Calculations on trigonal GaAl2BAs4 [P3m1, #156] (in the GaAl2BP4 lattice) with HSE yield a mean nearest-neighbor separation of 2.229 Å and a d_avg (As site to first-shell neighbours) of 2.276 Å.
Calculations on AlBNAs [R3m] (-2% biaxial strain in the (11-20) plane) with HSE yield a calculated lowest direct bandgap of 1.575 eV.
With PET-OMat-S (machine-learned potential), we obtain for Ti2Ni2Si [Immm] a bulk modulus B of 163 GPa.
With PET-OMAD-S+D3(BJ) (machine-learned potential), we obtain for rhombohedral Al5PSb4 [R3m, #160] (at 3 gigapascals) a mean κ_lat (T = 300 K) of 13.29 W/(m K), a basal-plane (⊥ c) lattice thermal conductivity at T = 300 K of 15.16 W/(m K) and an average lattice thermal conductivity of the isotopically pure crystal at 300 K of 13.43 W/(m K).
With HSE, we obtain for rhombohedral ScGaO3 [R-3c, #167] a mean atomic volume of 10.3 Å3/atom.
With GGA-PBEsol, we obtain for SrCo2B2N [I4/mmm] (at 5 GPa) a mean density of states in a window of roughly ±0.2 eV centred on EF of 0.716 states/eV per atom.
Calculations on trigonal AlSiP [P3m1, #156] with GLLB-SC yield a calculated lowest direct bandgap of 2.860 eV.
Calculations on trigonal Hf3CN2 [P-3m1, #164] with LDA yield a ΔHf of -1.86 eV per atom.